Simulation summary

Within DFT-PBEsol, Sn_Ga (10-fold site) in Al8Ga3La3 in Immm (1/9 substitution) is found to have a lattice parameter a of 4.434 Å, a lattice constant b of 10.17 Å, a cell length c of 12.89 Å, an average nearest-neighbor distance at the 10-coordinate dopant site of 3.035 Å and a volumetric strain based on volume per atom of 1.160 %. Se_As (site 5 of 5) in Al5As5GaSb in Pm (1/20 substitution) was studied in DFT-r2SCAN, where its lattice parameter a equals 7.059 Å, its lattice constant b equals 4.063 Å, its cell length c equals 9.984 Å, its average nearest-neighbor distance at the 4-coordinate dopant site equals 2.581 Å and its volumetric strain based on volume per atom equals 0.072 %. Ti8V4Pd3Au in Cm was studied in PET-OMAD-S (machine-learned potential), where its G_VRH equals 74.85 GPa, its VRH Young's modulus equals 193.4 GPa, its Γ-point frequency of the computational cell's topmost phonon branch equals 303.1 cm⁻¹, its alloy formation enthalpy from the Ama2 parent compounds Ti2VAu and Ti2VPd equals 0.635 meV atom⁻¹, its Poisson's ratio from the Hill-averaged bulk and shear moduli equals 0.292 and its longitudinal sound velocity vl (polycrystalline) equals 5.757 km s⁻¹. Within DFT-r2SCAN, B3Ir (11-20) in P-6m2 (7.3 Å thick layer) is found to have a mean nearest-neighbor separation of 1.795 Å, a slab thickness d between the centres of the outermost atoms of 5.927 Å and a smallest interatomic separation of 1.578 Å. CsKCdSn in Amm2 was studied in DFT-HSE06, where its calculated widest gap in the density of states around EF equals 0.465 eV and its calculated E_LUMO − E_HOMO equals 0.465 eV. Within DFT-r2SCAN, Ta_V (site 4 of 4) in HfMo3V8 in P3m1 (1/24 substitution) is found to have a DOS within ~0.4 eV of EF of 0.743 states/eV per atom. CFe2Mn in P21/c was studied in MVS, where its DOS within ~0.4 eV of EF equals 0.707 states/eV per atom, its spin polarisation in the vicinity of the Fermi level equals -30.54 % and its largest atomic spin magnetic moment equals 2.476 μB. Within DFT-PBEsol, Mn8Si (110) in I4/mmm (15.6 Å thick layer) (remark: doubtful) is found to have a mean nearest-neighbor separation of 2.387 Å, a slab thickness d between the centres of the outermost atoms of 14.22 Å and a smallest interatomic separation of 2.346 Å. Within DFT-PBEsol, the (111) surface of VPd3 in Pm-3m (6.6 Å film) (remark: doubtful: the cells may be in different spin or electronic states, so their differences needn't come from the stated change) is found to have a vacuum work function of 5.0 eV. Within SG4, a sheet of Sb2SeTe2 in P2/m (1L nanosheet) is found to have a conduction band minimum below the vacuum level of 4.5 eV. 1T-Se2V was studied in HSEsol, where its net magnetic moment μ equals 0.4 μB/atom. Within sX-LDA, V_N (q = 0) (next to 1 Al and 3 Sc) in Al3Ga3N8Sc2 in Pm (supercell of 32 atoms) is found to have a calculated widest gap in the density of states around EF of 0.852 eV, a calculated E_LUMO − E_HOMO of 0.585 eV, a total spin magnetic moment of the cell of 1 μB and a largest atomic spin magnetic moment of 0.184 μB.